- orthorhombic Sc₂BeAs [Pmmn]: PBEsol formation energy -0.68 eV atom⁻¹
- rhombohedral WTeO₆ [R3̄]: r2SCAN+rVV10 formation energy -1.67 eV atom⁻¹